compound  case  theory  remark  result
bare amorphous HfO$_2$ surface  reaction Ru(dmbd)(CO)3 → RuC9H10O3* (in which its C bonds to the surface's O; Ru(dmbd)(CO)3 = tricarbonyl(2,3-dimethylbutadiene)ruthenium), A = 1.19 nm² per cell  optB88-vdW//r2SCAN+rVV10  r2SCAN+rVV10 missed its lab check on barriers; one patch of a glass that a learned potential made  reaction barrier from the adsorbed state 0.58 eV; apparent activation energy relative to the separated reactants -0.72 eV
bare TiN(100)  reaction [C5H9O2]* + Mo(CO)6 → [C5H9O2]Mo(CO)5* + CO at a full inhibitor layer of pivalic acid (bound by tBuCOOH → C5H9O2* + ½ H2; 3.9 per nm²), 1.78 nm² cell  optB88-vdW//r2SCAN+rVV10  not checked against measurements; from a constrained structure, not a true saddle; its electronic state is in doubt; the reference layer relaxed to a lower form  reaction barrier from the adsorbed state 5.69 eV
dried amorphous SiO2, with strained, exposed Si and 1.4 free OH per nm²  reaction O-H* + Mo(PhEt)2 → O-Mo(PhEt)(PhEt·H)* (Mo(PhEt)2 = bis(ethylbenzene)molybdenum), 1.45 nm² cell  optB88-vdW//r2SCAN+rVV10  r2SCAN+rVV10 missed its lab check on barriers; a lower path may exist; one patch of a glass that a learned potential made; the slab has a lower form  reaction barrier from the adsorbed state 1.61 eV; apparent activation energy relative to the separated reactants 0.24 eV